First-principles data

[AM05] SbAs(11-20) (space group R3m, No. 160), 4.0-Å-thick slab: workfunction = 4.28 eV
[PBEsol] MgNiTe4 (space group P21/c), (001) surface, 6.7 Å film: workfunction = 4.82 eV
[r²SCAN+SOC] TiZrSe4, atomically thin sheet: workfunction = 5.46 eV
[r²SCAN+D3(BJ)] θ-CuAl2(101), 9.4-Å-thick slab: workfunction = 4.62 eV